Calculated properties

We ran BEEF-vdW on ZrW2 (space group P63/mmc) (on the lattice of TiW2) and found that its density of states within about 0.4 eV of the Fermi level is 0.565 states/eV per atom.

When GeS2 (space group I-42d) (-1% biaxial strain in the (100) plane) is calculated with PBEsol, the mean electron effective mass is 0.78 m_e.